Computed values

## orthorhombic In₃O₅ (Cmcm)
DFT-r2SCAN results
net moment: 0.00 μB per atom

## triclinic BiCu₃O₄ (P1)
r²SCAN+rVV10 results
net moment: 0.00 μB per atom

## monoclinic Ru₂OBr₂Cl₄ (C2/m)
r²SCAN+rVV10 results
net moment: 0.00 μB per atom

## Bi2ZrSnS6 (P21/m)
r²SCAN+rVV10 results
net moment: 0.00 μB per atom

## HfZn (Pm-3m)
DFT-r2SCAN results
net moment: 0.00 μB per atom

## triclinic Ag₅PO₄ (P1̄)
r²SCAN+rVV10 results
net moment: 0.00 μB per atom

## MgB2O4 (C2/c)
DFT-r2SCAN results
net moment: 0.00 μB per atom

## monoclinic InTa₃N₆ (P2₁/m)
DFT-r2SCAN results
net moment: 0.00 μB per atom

## monoclinic CoScVS₄ (C2)
r²SCAN+rVV10 results
net moment: 0.14 μB per atom

## cubic ZnCoF₆ (Fm3̄m)
DFT-r2SCAN results
net moment: 0.00 μB per atom

## orthorhombic Si₃N₄ (silicon nitride) (Pnma)
DFT-r2SCAN results
net moment: 0.00 μB per atom

## triclinic YMoAlC (P1̄)
DFT-r2SCAN results
net moment: 0.00 μB per atom

## monoclinic Cu₂O(O₂) (P2/c)
r²SCAN+U results
net moment: 0.00 μB per atom

## monoclinic Pt₂WO₅ (Cm)
DFT-r2SCAN results
remark: the magnetic order is undecided
net moment: 0.01 μB per atom

## CaF2-type platinum dialuminide
DFT-r2SCAN results
net moment: 0.00 μB per atom

## orthorhombic VW₂ (Fmmm)
DFT-r2SCAN results
net moment: 0.00 μB per atom

## triclinic Ti₅O₈ (P1)
DFT-HSE06 results
net moment: 0.00 μB per atom

## triclinic Mg₄BeSi₅F₃₀ (P1)
DFT-r2SCAN results
net moment: 0.00 μB per atom

## orthorhombic CaNiAu₅As₃ (Pca2₁)
DFT-r2SCAN results
net moment: 0.00 μB per atom

## rhombohedral Rh₂OS₂ (R3̄m)
r²SCAN+rVV10 results
net moment: 0.00 μB per atom

## Hg6TiV2S6 (R-3)
DFT-r2SCAN results
remark: the magnetic order is undecided
net moment: 0.00 μB per atom

## SnGeO (P21/m)
r²SCAN+rVV10 results
net moment: 0.00 μB per atom

## Sr3LaWN5 (Cmcm)
DFT-r2SCAN results
net moment: 0.00 μB per atom

## orthorhombic VAs (vanadium arsenide) (Cmcm)
DFT-r2SCAN results
net moment: 0.00 μB per atom